Ti vacancy in a stack of monoclinic HfO2(010) between TiN(001) electrodes, depth in electrode 4.2 Å (from interface 1), coordination 6 N, sheet density 9.4×10¹³ cm⁻² / r²SCAN (remark: one site in one model) / shortest distance across the vacancy, N-N: 2.97 Å